Pca2₁ ZrO<sub>2</sub> with 6.25% La on cation sites, compensated by vacancies on 1.56% of O sites, coherent with the (111) plane of the polar phase at -3% biaxial strain, in its own most stable orientation, one SQS supercell (Zr<sub>30</sub>La<sub>2</sub>O<sub>63</sub>) by HSE06 on r²SCAN+rVV10 geometries (remark: not checked against measurements) => highest filled level relative to the polar Pca21 film's (aligned at the anions) 0.00 eV, lowest empty level relative to the polar Pca21 film's (aligned at the anions) 0.01 eV
tetragonal P42/nmc Hf<sub>0.5</sub>Zr<sub>0.5</sub>O<sub>2</sub> with Ba substituting 3.12% of the cation sites and charge-compensating vacancies on 1.56% of the O sites, coherent with the (111) plane of the polar phase at +3% biaxial strain, in its own most stable orientation, one SQS supercell (Zr<sub>16</sub>Hf<sub>15</sub>BaO<sub>63</sub>) by HSE06 on r²SCAN+rVV10 geometries (remark: not checked against measurements; the tetragonal cell is distorted, and is tetragonal only on average) => highest filled level relative to the polar Pca21 film's (aligned at the anions) 0.04 eV, lowest empty level relative to the polar Pca21 film's (aligned at the anions) 0.09 eV
Be-doped m-HfO<sub>2</sub> (P21/c), 3.12 cat% Be, with 1.56% compensating O vacancies, coherent with the (001) plane of the polar phase at 0% biaxial strain, in its own most stable orientation, one SQS supercell (Hf<sub>31</sub>BeO<sub>63</sub>) by HSE06 on r²SCAN+rVV10 geometries (remark: not checked against measurements) => highest filled level relative to the polar Pca21 film's (aligned at the anions) 0.03 eV, lowest empty level relative to the polar Pca21 film's (aligned at the anions) -0.05 eV
antipolar orthorhombic (Pbca) ZrO2, clamped to the polar phase's (011) plane at -2% biaxial strain, in its own lowest orientation by HSE06 on r²SCAN+rVV10 geometries (remark: not checked against measurements) => highest filled level relative to the polar Pca21 film's (aligned at the anions) -0.12 eV, lowest empty level relative to the polar Pca21 film's (aligned at the anions) -0.20 eV
Sr:Hf<sub>0.5</sub>Zr<sub>0.5</sub>O<sub>2</sub> in the antipolar Pbca phase, 3.12 cation% Sr, with compensating V_O on 1.56% of O sites, coherent with the (111) plane of the polar phase at -2% biaxial strain, in its own most stable orientation, one SQS supercell (Zr<sub>16</sub>Hf<sub>15</sub>SrO<sub>63</sub>) by HSE06 on r²SCAN+rVV10 geometries (remark: not checked against measurements) => highest filled level relative to the polar Pca21 film's (aligned at the anions) -0.13 eV, lowest empty level relative to the polar Pca21 film's (aligned at the anions) 0.32 eV
Sn-substituted Pca2₁ Hf<sub>0.5</sub>Zr<sub>0.5</sub>O<sub>2</sub>, 6.25% of cation sites, coherent with the (111) plane of the polar phase at -2% biaxial strain, in its own most stable orientation, one SQS supercell (Hf<sub>15</sub>Zr<sub>15</sub>Sn<sub>2</sub>O<sub>64</sub>) by HSE06 on r²SCAN+rVV10 geometries (remark: not checked against measurements) => highest filled level relative to the polar Pca21 film's (aligned at the anions) 0.00 eV, lowest empty level relative to the polar Pca21 film's (aligned at the anions) 0.00 eV
tetragonal (P42/nmc) ZrO2 with Ce on 12.5% of the cation sites, clamped to the polar phase's (001) plane at 0% biaxial strain, in its own lowest orientation, one quasi-random Zr28Ce4O64 cell by HSE06 on r²SCAN+rVV10 geometries (remark: not checked against measurements) => highest filled level relative to the polar Pca21 film's (aligned at the anions) -0.19 eV, lowest empty level relative to the polar Pca21 film's (aligned at the anions) 0.05 eV
tetragonal P42/nmc HfO<sub>2</sub> with Sn substituting 6.25% of the cations, coherent with the (001) plane of the polar phase at -2% biaxial strain, in its own most stable orientation, one SQS supercell (Hf<sub>30</sub>Sn<sub>2</sub>O<sub>64</sub>) by HSE06 on r²SCAN+rVV10 geometries (remark: not checked against measurements; the tetragonal cell is distorted, and is tetragonal only on average) => highest filled level relative to the polar Pca21 film's (aligned at the anions) -0.09 eV, lowest empty level relative to the polar Pca21 film's (aligned at the anions) 0.25 eV
Er:Hf<sub>0.5</sub>Zr<sub>0.5</sub>O<sub>2</sub> in the antipolar Pbca phase, 6.25 cation% Er, with compensating V_O on 1.56% of O sites, coherent with the (001) plane of the polar phase at +2% biaxial strain, in its own most stable orientation, one SQS supercell (Hf<sub>15</sub>Zr<sub>15</sub>Er<sub>2</sub>O<sub>63</sub>) by HSE06 on r²SCAN+rVV10 geometries (remark: not checked against measurements; 4f levels left out) => highest filled level relative to the polar Pca21 film's (aligned at the anions) -0.08 eV, lowest empty level relative to the polar Pca21 film's (aligned at the anions) 0.12 eV
m-Hf<sub>0.5</sub>Zr<sub>0.5</sub>O<sub>2</sub> (P21/c), coherent with the (011) plane of the polar phase at 0% biaxial strain, in its own most stable orientation, one SQS supercell (Hf<sub>16</sub>Zr<sub>16</sub>O<sub>64</sub>) by HSE06 on r²SCAN+rVV10 geometries (remark: not checked against measurements) => highest filled level relative to the polar Pca21 film's (aligned at the anions) -0.10 eV, lowest empty level relative to the polar Pca21 film's (aligned at the anions) -0.16 eV
N:Hf<sub>0.5</sub>Zr<sub>0.5</sub>O<sub>2</sub> (antipolar Pbca, N on 3.12% of anion sites, compensating V_O on 1.56% of O sites), coherent with the (111) plane of the polar phase at 0% biaxial strain, in its own most stable orientation, one SQS supercell (Hf<sub>16</sub>Zr<sub>16</sub>O<sub>61</sub>N<sub>2</sub>) by HSE06 on r²SCAN+rVV10 geometries (remark: not checked against measurements) => highest filled level relative to the polar Pca21 film's (aligned at the anions) 0.03 eV, lowest empty level relative to the polar Pca21 film's (aligned at the anions) 0.03 eV
Pca2₁ Hf<sub>0.5</sub>Zr<sub>0.5</sub>O<sub>2</sub> with 3.12% Be on cation sites, compensated by vacancies on 1.56% of O sites, coherent with the (001) plane of the polar phase at -2% biaxial strain, in its own most stable orientation, one SQS supercell (Zr<sub>16</sub>Hf<sub>15</sub>BeO<sub>63</sub>) by HSE06 on r²SCAN+rVV10 geometries (remark: not checked against measurements) => highest filled level relative to the polar Pca21 film's (aligned at the anions) -0.03 eV, lowest empty level relative to the polar Pca21 film's (aligned at the anions) -0.05 eV
antipolar orthorhombic (Pbca) Hf0.5Zr0.5O2 with Sr on 6.25% of the cation sites and compensating vacancies on 3.12% of the O sites, clamped to the polar phase's (001) plane at +2% biaxial strain, in its own lowest orientation, one quasi-random Hf15Zr15Sr2O62 cell by HSE06 on r²SCAN+rVV10 geometries (remark: not checked against measurements) => highest filled level relative to the polar Pca21 film's (aligned at the anions) -0.15 eV, lowest empty level relative to the polar Pca21 film's (aligned at the anions) 0.34 eV
HfO<sub>2</sub> in the antipolar Pbca structure with a cation-site Ti doping level of 12.5%, coherent with the (001) plane of the polar phase at +2% biaxial strain, in its own most stable orientation, one SQS supercell (Hf<sub>28</sub>Ti<sub>4</sub>O<sub>64</sub>) by HSE06 on r²SCAN+rVV10 geometries (remark: not checked against measurements) => highest filled level relative to the polar Pca21 film's (aligned at the anions) -0.01 eV, lowest empty level relative to the polar Pca21 film's (aligned at the anions) -0.13 eV
Pca2₁ ZrO<sub>2</sub> with 12.5% Y on cation sites, compensated by vacancies on 3.12% of O sites, coherent with the (001) plane of the polar phase at +2% biaxial strain, in its own most stable orientation, one SQS supercell (Zr<sub>28</sub>Y<sub>4</sub>O<sub>62</sub>) by HSE06 on r²SCAN+rVV10 geometries (remark: not checked against measurements; a more distorted form of the stress-free polar phase is lower) => highest filled level relative to the polar Pca21 film's (aligned at the anions) -0.02 eV, lowest empty level relative to the polar Pca21 film's (aligned at the anions) 0.04 eV